DFT results

compound  space group  system  theory  min. optical phonon freq. at Γ (imag. as negative) [cm^-1]
Y<sub>2</sub>In  P6<sub>3</sub>/mmc  uniaxial strain ε = +1.2% along [1-100]  PET-OMat-S (machine-learned potential)  62.33